DFT results

PBE run on rhombohedral KHS (space group R3m) finished: cell volume per atom = 24 A^3/atom
r2SCAN+U run on rhombohedral K3Cr4F12 (space group R-3) finished: cell volume per atom = 14 A^3/atom
r2SCAN+rVV10 run on trigonal CoTaTe2 (space group P3m1) finished: net magnetization = 0.0 μB per atom
PBE run on antiperovskite Ni3ZnN finished: formation energy per atom = -0.1 eV/atom
r2SCAN+U+rVV10 run on CoCl2 (space group P42/nmc) finished: formation energy per atom = -1.0 eV/atom [measured: CoCl2 (hexagonal, R-3m): formation enthalpy -1.08 eV/atom (298 K)]
r2SCAN+U run on monoclinic PbMnSi2O6 (space group C2) finished: formation energy per atom = -2.5 eV/atom
GW (G0W0 from r2SCAN) run on monoclinic Li2Ba2BeSi5O14 (space group C2), start: r²SCAN finished: theoretical band-gap energy = 8.2 eV
r²SCAN run on rhombohedral Ra2BaTeO6 (space group R-3) finished: formation energy per atom = -2.4 eV/atom
PBE run on orthorhombic Li2RhF7 (space group Cccm) finished: net magnetization = 0.2 μB per atom
r²SCAN run on orthorhombic K3AgS2 (space group Ibam) finished: formation energy per atom = -1.0 eV/atom
the Bethe-Salpeter equation (on r2SCAN's bands, from G0W0's gap) run on hexagonal Li3VO4 (space group P63mc), gap: G0W0 finished: theoretical excitation energy of the lowest bright exciton (using the G0W0 quasiparticle gap) = 4.48 eV
HSE06 run on Cs2PtAs2 (space group P21/c) finished: theoretical minimum direct band gap = 0.91 eV
r²SCAN run on tetragonal TlNiCoSe2 (space group I-4m2) finished: ρ_calc = 7.77 g cm⁻³, energy relative to competing phases = 53 meV/atom, cohesive energy = 3.59 eV/atom, N(EF) = 0.44 per eV per atom
r²SCAN run on hexagonal ordered Zr0.5Ti0.5CrGe (space group P-62m) finished: ρ_calc = 6.71 g cm⁻³, energy relative to competing phases = 64 meV/atom, cohesive energy = 4.67 eV/atom, N(EF) = 0.42 per eV per atom
r2SCAN+rVV10 run on monoclinic Lu(OH)2Cl (space group P21/m) finished: formation energy per atom = -2.3 eV/atom
PBEsol run on triclinic YHf2SbO8 (space group P1) finished: ρ_calc = 8.02 g cm⁻³